Calculated properties

intermetallic Ca2PdAu3In2 (space group P3m1, no. 156), P = 2 GPa; rMGGAC (remark: doubtful: the run may have ended in a false, metastable or unconverged electronic or spin state); density of electronic states g(E) within roughly 0.2 eV on either side of the Fermi level 0.463 states/eV per atom